DFT-r2SCAN run on AgCu₂Sn in R3m, under 8 GPa finished: cell length a = 4.371 Å, c-axis lattice parameter = 21.54 Å, theoretical density = 9.887 g/cc, average nearest-neighbor distance = 2.578 Å, shortest center-to-vertex distance in the Cu coordination polyhedron = 2.534 Å, longest Cu bond length in the first coordination shell = 3.177 Å